orthorhombic Y3RuIn2 in Cmmm, #65 / r2SCAN / resistivity times mean free path along worst axis 30.9 ×10⁻¹⁶ Ω m²
tetragonal Cr4Ni15Zn in P4/mmm, #123 / r2SCAN / resistivity times mean free path along worst axis 27.3 ×10⁻¹⁶ Ω m² / spin polarisation of current 16 %